| crystal | case | functional | remark | nuclear quadrupole coupling constant C_Q of ¹⁷O [MHz] | quadrupolar asymmetry parameter η_Q |
|---|---|---|---|---|---|
| amorphous Ga2O3 | O atom (bonded to 3 Ga; 3.50 Å from the defect) at interstitial H (charge +1; as a hydroxyl; nearest metals Ga at 2.3 Å, Ga at 2.4 Å, Ga at 2.4 Å, Ga at 2.5 Å and Ga at 2.9 Å) | r2SCAN | such values missed their lab check; a learned potential made the glass | 6.28 | 0.27 |
| amorphous oxide of In and Ga in the atomic ratio 1:5 | O atom (bonded to 3 Ga; 2.82 Å from the defect) at an O vacancy with one H 2.2 Å away (charge -1; as H on metal; the missing O was bonded to 3 Ga; the metals nearest to the vacant site are Ga at 1.5 Å, Ga at 1.6 Å, Ga at 2.2 Å, In at 3.2 Å and Ga at 3.4 Å) | r2SCAN | such values missed their lab check; a learned potential made the glass; metals trap two of the electrons, and in HSE06 such forms are almost never as stable as charge +1 | 4.97 | 0.24 |